Computed values

HfTiO4 (hafnium titanium oxide) (I-4m2, no. 119), neutral interstitial H, calculated in a cell of 30 atoms; DFT-PBE; net spin magnetization integrated over the cell 1 μ_B
AlGa3As4 (aluminum gallium arsenide) (Pm-3m, no. 221), Hg atom occupying an Al lattice site, 1 out of 4; DFT-PBE (remark: doubtful: it includes the strain energy of another functional's geometry); substitution energy E_sub 0.33 eV
Sn3GeO8 (Immm); rigid-ion Morse (force field); volume 11.3 A^3/atom
Pr2Ni2I (praseodymium nickel iodide) (P6_3/mmc, no. 194); DFT (LDA); highest spin moment of any atom 2.189 μ_B
CoZrP2 (cobalt zirconium phosphide) (P4/nmm, no. 129), Hf atom occupying a Zr lattice site, 25% Hf doping; DFT-PBE; density of states N(E) averaged over approximately EF ± 0.4 eV 0.622 states/eV per atom
Ru2Cl3Br3 (Pm, no. 6), neutral missing Cl atom (site 4 of 6), relative to the pure elements, supercell of 32 atoms; PBE+D3(BJ); ΔEf 2.54 eV
layered hexagonal AlN (P6_3/mmc, no. 194), Er atom occupying an Al lattice site, 1 out of 16; DFT-PBE; cell parameter a 3.363 Å; unit-cell parameter c 4.240 Å; mean dopant-site bond length (CN = 5) 2.176 Å; relative change in volume per atom 4.418 %
AlGa3PAs2Sb (P1, no. 1), neutral P interstitial, relative to the pure elements, supercell of 32 atoms; PET-OMat-S (machine-learned potential); ΔEf 2.17 eV